- low quartz (O2Si), Pt_Si defect, M_tot = 2 μ_B at q = 0, M_tot = 1 μ_B at q = -1: HISS (remark: such values missed their lab check) relaxation energy (charge 0, from the geometry of charge -1) 1.06 eV, Huang Rhys factor (charge 0, from the geometry of charge -1) 39, effective phonon energy (charge 0, along the 0/-1 configuration coordinate) 20 meV, relaxation energy (charge -1, from the geometry of charge 0) 1.10 eV, Huang Rhys factor (charge -1, from the geometry of charge 0) 35, effective phonon energy (charge -1, along the 0/-1 configuration coordinate) 23 meV
- baddeleyite-type HfO2, Cr_Hf defect, M_tot = 2 μ_B at q = +2, M_tot = 1 μ_B at q = +1: HISS (remark: the same atoms are lower as another defect; such values missed their lab check) relaxation energy (charge +2, from the geometry of charge +1) 1.31 eV, Huang Rhys factor (charge +2, from the geometry of charge +1) 44, effective phonon energy (charge +2, along the +2/+1 configuration coordinate) 25 meV, relaxation energy (charge +1, from the geometry of charge +2) 1.14 eV, Huang Rhys factor (charge +1, from the geometry of charge +2) 36, effective phonon energy (charge +1, along the +2/+1 configuration coordinate) 26 meV